Crystal; Case; Theory; Remark; Result
Pt(CO) adsorbed on Si-terminated PtSi(011) (axes b < a < c) carrying 5.1 preadsorbed Cl per nm²; 1.58 nm² cell; rev-vdW-DF2; "this method missed its lab check on clean surfaces; the surface itself rearranges"; "formation energy (against Pt(s), CH4(g), H2O(g) and H2(g)) 1.85 eV; change in adsorption energy from the clean surface (positive if weaker) 0.65 eV"
a Si vacancy near the interface of SiO2 on 4H-SiC(1-100); 1.9 Å into the 4H-SiC from interface 1, at a site bonded to 4 C, Fermi level at the VBM of 4H-SiC, against Si; r2SCAN; "one site in one model; not checked against measurements"; "formation energy (charge -1) 8.40 eV; formation energy (charge -2) 10.44 eV; formation energy (charge -3) 13.11 eV; formation energy (charge -4) 16.38 eV"
CC(O)CC(CF2)O adsorbate on Al/Cu-terminated η2-CuAl(001) slab (axes b < c < a); -; optB88-vdW//rev-vdW-DF2; the same calculation in rev-vdW-DF2 missed its lab check; formation energy (against CH4(g), H2O(g), HF(g) and H2(g)) 7.73 eV
interstitial O near the interface of amorphous Al2O3 on amorphous InGaZnO4; 4.4 Å into the amorphous InGaZnO4 from interface 1, bonded to 2 O at charge +2, bonded to 2 Ga + 1 Zn at charge -2, Fermi level at the VBM of amorphous InGaZnO4, against O2 molecules; HSE06; "one site in one model; its depth differs with its charge; not checked against measurements"; formation energy (charge +1) -0.10 eV
interstitial H near the interface of amorphous HfO2 on amorphous InGaZnO4; 5.8 Å into the amorphous InGaZnO4 from interface 1, bonded to 1 O at charge +1, bonded to 1 Ga + 1 In + 1 Zn at charge -1, Fermi level at the VBM of amorphous InGaZnO4, against H2 molecules; r2SCAN; "one site in one model; its depth differs with its charge; not checked against measurements"; formation energy (charge -1) 2.82 eV
interstitial O near the interface of amorphous Al2O3 on β-Ga2O3(-201); 0.7 Å into the β-Ga2O3 from interface 1, bonded to 3 Ga at charge +1, bonded to 3 Ga at charge -2, Fermi level at the VBM of β-Ga2O3, against O2 molecules; HISS; "one site in one model; its depth differs with its charge; not checked against measurements"; formation energy (charge -1) 6.53 eV
H adatom on Mo(110) at an initial EtCp coverage of 2.3 nm⁻²; 1.75 nm² cell; rev-vdW-DF2; this method missed its lab check on clean surfaces; formation energy (against H2(g)) -0.71 eV
BHN(C(CH3)(NCH3))(CH3) on a (10-11)-oriented Ru surface; -; r²SCAN+rVV10//rev-vdW-DF2; "the same calculation in rev-vdW-DF2 missed its lab check; some starts fell apart, so it may be short-lived"; formation energy (against BH3(g), NH3(g), CH4(g) and H2(g)) -0.15 eV
V_Ge near the SiO2/Si0.75Ge0.25(110) interface with Si0.75Ge0.25 coherently strained to Si; 2.9 Å into the Si0.75Ge0.25 from interface 1, at a site bonded to 1 Ge + 3 Si, Fermi level at the VBM of Si0.75Ge0.25, against Ge; HSE06; "one site in one model; the defect moves or rebonds away from this site; not converged with the cell's size; not checked against measurements"; "formation energy (charge +2) 3.89 eV; formation energy (charge -3) 6.06 eV"
atomic Si adsorbed on Si-terminated Mo3Si(110) precovered with 8.9 Si per nm²; 1.35 nm² cell; rev-vdW-DF2; this method missed its lab check on clean surfaces; "formation energy (against SiH4(g) and H2(g)) -0.22 eV; change in adsorption energy from the clean surface (positive if weaker) 0.36 eV"
CH2CH(CH2)O adsorbed on Rh(100); -; r²SCAN+rVV10//rev-vdW-DF2; the same calculation in rev-vdW-DF2 missed its lab check; formation energy (against CH4(g), H2O(g) and H2(g)) 2.46 eV
Al vacancy near the pseudomorphic Al0.25Ga0.75N/GaN(0001) interface; 6.1 Å into the Al0.25Ga0.75N from interface 2, the N face, (000-1), of GaN against Al0.25Ga0.75N, at a site bonded to 4 N, Fermi level at the VBM of GaN, against fcc Al; r2SCAN; "one site in one model; the defect moves or rebonds away from this site; not checked against measurements"; "formation energy (charge +4) 9.63 eV; formation energy (charge +3) 9.10 eV; formation energy (charge +2) 9.40 eV"
AlH(CH3) adsorbed on Al-terminated RuAl(100) precovered with 1.9 dmbd per nm²; 1.61 nm² cell, dmbd: 2,3-dimethylbutadiene; optB88-vdW//rev-vdW-DF2; "the same calculation in rev-vdW-DF2 missed its lab check on clean surfaces; the program warned about an electronic state"; formation energy (against Al(s) and CH4(g)) -0.21 eV
O interstitial in amorphous In-Ga-Zn-O (In:Ga:Zn = 1:1:2); at a site where it rests at charge 0 as a peroxide ion, with O bonded to Ga at 1.93 Å, Zn at 2.04 Å, and O bonded to Ga at 1.89 Å, Zn at 1.97 Å, Fermi level at the conduction band minimum, against ½O2; HISS; "a learned potential made the glass; not checked against measurements, and a related check on crystals missed; one site in one model"; formation energy (charge -2) -2.61 eV
atomic C adsorbed on Al-terminated γ-TiAl(110) precovered with 13.9 N per nm²; 1.37 nm² cell; rev-vdW-DF2; "this method missed its lab check on clean surfaces; the surface itself rearranges; the layer rearranges into a higher form than its reference, and a lower one may exist; the layer has a lower arrangement that the search missed; may include a further rebuilding of the surface"; "formation energy (against CH4(g) and H2(g)) 0.79 eV; change in adsorption energy from the clean surface (positive if weaker) -0.45 eV"
HCOO adsorbed on Ir(111) precovered with 2.5 Me-amd per nm²; 1.61 nm² cell, Me-amd: N,N'-dimethylacetamidinate; r²SCAN+rVV10//rev-vdW-DF2; the same calculation in rev-vdW-DF2 missed its lab check on clean surfaces; formation energy (against H2O(g), CH4(g) and H2(g)) 1.15 eV
fluorine substituting for oxygen in amorphous indium gallium oxide with In:Ga = 1:2; at an O site originally bonded to Ga at 1.87 Å, Ga at 1.88 Å, Ga at 2.04 Å, Fermi level at the conduction band minimum, against ½F2 and ½O2; DD-PBE0; "a learned potential made the glass; not checked against measurements; one site in one model; includes a lasting rearrangement of the glass"; formation energy (charge +1) 0.24 eV
Al2O3/In0.5Ga0.5As(110) interface with a nearby arsenic vacancy; 9.1 Å into the In0.5Ga0.5As from interface 2, the lower (110) face of In0.5Ga0.5As against Al2O3, at a site bonded to 2 Ga + 2 In, Fermi level at the VBM of In0.5Ga0.5As, against grey As; HISS; "one site in one model; not checked against measurements"; "formation energy (charge +3) 2.68 eV; formation energy (charge +2) 2.86 eV; formation energy (charge +1) 2.46 eV; formation energy (charge 0) 3.45 eV; formation energy (charge -1) 4.36 eV; formation energy (charge -2) 5.68 eV"
SiH2N(CH3)2 adsorbed on the Co/Si termination of CoSi2(110); -; optB88-vdW//rev-vdW-DF2; the same calculation in rev-vdW-DF2 missed its lab check; formation energy (against CH4(g), NH3(g), SiH4(g) and H2(g)) 0.16 eV
MoP(PF3)2 adsorbed on the Mo/N-terminated (001) surface of β-Mo2N; -; r²SCAN+rVV10//rev-vdW-DF2; the same calculation in rev-vdW-DF2 missed its lab check; formation energy (against Mo(s), HF(g), PH3(g) and H2(g)) -7.37 eV
an O vacancy near the interface of amorphous ZrO2 on amorphous SiO2; 5.6 Å into the amorphous SiO2 from interface 2, at a site bonded to 2 Si, Fermi level at the VBM of amorphous ZrO2, against O2 molecules; HISS; "one site in one model; includes a wider rearrangement of the stack; not converged with the cell's size; not checked against measurements"; formation energy (charge +2) -1.05 eV
Cl_i in a-InGaZnO4; at a site where it rests at charge -1 as a chloride ion, with Cl bonded to Ga at 2.47 Å, In at 2.67 Å, Zn at 2.76 Å, In at 2.97 Å, Fermi level at the conduction band minimum, against ½Cl2; HSE06 (relaxed in HSE06); "a learned potential made the glass; not checked against measurements; one site in one model"; formation energy (charge -1) -0.85 eV
F at an interstitial site in amorphous In-Zn oxide (In:Zn = 2:1 at. ratio); at a site where it rests at charge -1 as a fluoride ion, with F bonded to Zn at 2.07 Å, In at 2.18 Å, In at 2.47 Å, Fermi level at the conduction band minimum, against ½F2; HISS; "a learned potential made the glass; not checked against measurements; one site in one model"; formation energy (charge -1) -3.76 eV
fluorine substituting for oxygen in amorphous gallium zinc oxide with Ga:Zn = 1:2; at an O site originally bonded to Ga at 1.89 Å, Ga at 1.95 Å, Zn at 2.09 Å, Zn at 2.15 Å, Fermi level at the conduction band minimum, against ½F2 and ½O2; DD-PBE0; "a learned potential made the glass; not checked against measurements; one site in one model; may include the glass's own relaxation"; "formation energy (charge +1) 0.18 eV; formation energy (charge -1) -0.51 eV"
O vacancy near the interface of amorphous Al2O3 on monolayer WSe2; 1.7 Å into the amorphous Al2O3 from interface 1, at a site bonded to 3 Al, Fermi level at the VBM of monolayer WSe2, against O2 molecules; HSE06+D3(BJ); "one site in one model; not checked against measurements"; "formation energy (charge +1) 5.49 eV; formation energy (charge 0) 5.41 eV"
AlH(CH3) adsorbate on the IrAl(110) slab with mixed Al–Ir termination and a pre-existing Al adlayer of 3.9 atoms/nm²; 1.02 nm² cell; r²SCAN+rVV10//rev-vdW-DF2; "the same calculation in rev-vdW-DF2 missed its lab check on clean surfaces; an adsorbed state may be short-lived"; formation energy (against Al(s) and CH4(g)) -0.84 eV
CH2C adsorbed on Al-terminated Al3Ti(110) precovered with 10.7 C per nm²; 1.4 nm² cell; r²SCAN+rVV10//rev-vdW-DF2; "the same calculation in rev-vdW-DF2 missed its lab check on clean surfaces; the surface itself rearranges; the layer rearranges into a lower form than its reference; the layer has a lower arrangement that the search missed; may include a further rebuilding of the surface"; formation energy (against CH4(g) and H2(g)) 1.70 eV
SiHI2 adsorbed on Si-terminated NiSi2(111) precovered with 8.7 Cl per nm²; 1.15 nm² cell; optB88-vdW//rev-vdW-DF2; "the same calculation in rev-vdW-DF2 missed its lab check on clean surfaces; the surface itself rearranges; an adsorbed state may be short-lived"; "formation energy (against HI(g), SiH4(g) and H2(g)) -0.78 eV; change in adsorption energy from the clean surface (positive if weaker) 1.80 eV"
CH2C adsorbed on the Al-terminated NiAl(100) surface; -; r²SCAN+rVV10//rev-vdW-DF2; the same calculation in rev-vdW-DF2 missed its lab check; formation energy (against CH4(g) and H2(g)) 2.12 eV
PtO(MeCp) adsorbed on Pt(111); -; optB88-vdW//rev-vdW-DF2; "the same calculation in rev-vdW-DF2 missed its lab check; an adsorbate's ring lies on the surface, and has nearly left its metal"; formation energy (against Pt(s), CH4(g), H2O(g) and H2(g)) 6.79 eV
Al2O3/Al0.25Ga0.75N(0001) interface with a nearby aluminum vacancy; 0.8 Å into the Al0.25Ga0.75N from interface 1, the Ga face, (0001), of Al0.25Ga0.75N against Al2O3, at a site bonded to 3 N + 1 O, Fermi level at the VBM of Al0.25Ga0.75N, against fcc Al; HSE06; "one site in one model; the defect moves or rebonds away from this site; includes a wider rearrangement of the stack; not converged with the cell's size; a hybrid's energy for a metal is a doubtful reference; not checked against measurements"; "formation energy (charge +4) 3.55 eV; formation energy (charge +3) 3.82 eV"
H adatom on Al/Co-terminated CoAl(110) with 7.7 CH3 per nm² preadsorbed; 0.91 nm² cell; optB88-vdW//rev-vdW-DF2; the same calculation in rev-vdW-DF2 missed its lab check on clean surfaces; "formation energy (against H2(g)) -0.42 eV; change in adsorption energy from the clean surface (positive if weaker) 0.26 eV"